First-principles data

optB88-vdW run on GeMn₃Sn₂ in P6/mmm, magnetic moments reversed on every other (0001) plane finished: magnetic moment per atom = 0.00 Bohr magnetons per atom
sX-LDA run on Fe₂MgMnN in P4/mmm finished: magnetic moment per atom = 2.06 Bohr magnetons per atom
HISS run on FePdPtAu5 in Pmm2 (remark: not the ground state) finished: magnetic moment per atom = 0.47 Bohr magnetons per atom
OFR2 run on Ba₂FeO₆Pt in Fm-3m, (110) plane strained biaxially by +1.6%, remaining dimensions unchanged finished: magnetic moment per atom = 0.60 Bohr magnetons per atom
DFT (LDA) run on IrMnNiTa in Pmmm finished: magnetic moment per atom = 0.29 Bohr magnetons per atom
PBEsol+SOC run on CsIrF6 in R-3m, -0.75% uniaxial strain along [0001] finished: magnetic moment per atom = 0.14 Bohr magnetons per atom
DFT (LDA) run on PuSe2 in P4/nmm, +0.5% biaxial strain in the (001) plane finished: magnetic moment per atom = 1.64 Bohr magnetons per atom
BLYP run on Pt4NiGa in Cmmm, spins ferromagnetic finished: magnetic moment per atom = 0.13 Bohr magnetons per atom